Computed values

1. monoclinic zirconia [#14], (010) facet, film 10.5 angstroms in thickness: DFT-PBEsol (remark: doubtful: it includes the strain energy of another functional's geometry) surface energy γ 2.39 J m-2 [measured: ZrO2 (monoclinic, P21/c): mean surface energy = 2.9 J/m² (surface enthalpy, hydrated surface, averaged over facets, calorimetry on nanoparticles)]